Simulation summary

r2SCAN+DMFT at 600 K, paramagnetic run on CuMnGaSe₃ in I4̄2d, #122, double counting: following, bands: r2scan, kelvin: 600 finished: paramagnet's largest lasting local moment along one axis by DMFT = 4.78 μB, largest instantaneous local moment along one axis by DMFT = 4.80 μB
r2SCAN meta-GGA run on Cu3Au-type PtCu₃ finished: volume = 12.5 Å³/atom